Calculated properties

## IrSi₂ (#127)
r2SCAN results
density: 9.15 g/cm³
energy above competing phases: 71 meV/atom
cohesive energy: 6.01 eV/atom
states at Fermi level: 0.26 per eV per atom

## RbAgF4 (I4/mcm), (112) surface
r2SCAN+rVV10 results
remark: perhaps lowered by a distortion
surface energy: 0.30 J/m²

## MoPoO₅ (#14)
HSE06 results
calculated band gap: 3.62 eV

## NiAs-type niobium monosulfide
r2SCAN results
bulk modulus: 187 GPa

## LuBiO₄ (#13)
HSE06 with spin-orbit coupling results
calculated band gap: 2.06 eV

## (SF₆)(F₂) (#12), (112̄) slab
r2SCAN+rVV10 results
surface energy: 0.07 J/m²

## Al₈SnO₁₄ (#12)
r2SCAN results
energy of formation: -3.03 eV per atom

## TlVO₃ (thallium metavanadate) (#11)
r2SCAN+rVV10 results
calculated least direct gap: 2.51 eV

## Ta₂CSeS (#156)
r2SCAN+rVV10 results
bulk modulus: 79 GPa

## Li2GaAlTe2Se2 (Pc), (010) surface, against: water
HSE06, as a correction to r2SCAN+rVV10 results
ionisation energy by HSE06: 6.23 eV
electron affinity by HSE06: 3.38 eV

## Rh2ZnGa (Fm-3m), (210) surface
r2SCAN results
work function: 4.37 eV

## Pb3Zr2TiO9 (P3m1)
r2SCAN+rVV10 results
electrons' distance to the next band at their edge: 0.00 eV
holes' least distance to the next band, among the states near their edge: 0.42 eV
hole mass in the lightest direction: 0.72 mₑ
hole mass in the heaviest direction: 0.88 mₑ
distance from the holes' edge to the other spin's: 0.00 eV
holes' distance to the next band at their edge: 0.72 eV